{"formula": "Sn3PtS6Se2", "sg": "P3m1, No. 156", "xc": "TM", "mean electron effective mass [m_e]": 0.53}